DFT results

When substitutional Fe on the Al site in Cu2Sb-type manganese aluminum germanide (1 out of 8) is calculated with DFT (LDA) (remark: doubtful: it includes the strain energy of another functional's geometry), the ΔE_sub is 1.01 eV.
When substitutional Mg on the Pd site in PdNiGe [P4/nmm] (1 out of 8) is calculated with DFT-r2SCAN, the ΔE_sub is 1.12 eV.
We ran DFT-r2SCAN on substitutional Sb on the Se site in tetragonal copper cadmium germanium selenide (1 out of 16) and found that its ΔE_sub is 1.43 eV.
When substitutional Br on the F site (site 2 of 3) in CaCrF₅ [C2/c] (1 out of 20) is calculated with DFT (LDA) (remark: doubtful: it includes the strain energy of another functional's geometry), the ΔE_sub is 3.17 eV.